DFT results

Task: estimate the rev-vdW-DF2 result for RuH2(PF3)4 adsorbed on Ru(0001) precovered with 1.9 PF3 per nm² (1.59 nm² cell) (remark: an adsorbed state may be short-lived; it may split as it lands).
Answer: shortest bond from adsorbate H to surface Ru 1.94 Å, longest Ru-P bond length within the adsorbate 2.29 Å, longest F-P bond length within the adsorbate 1.58 Å and longest Ru-H bond length within the adsorbate 1.77 Å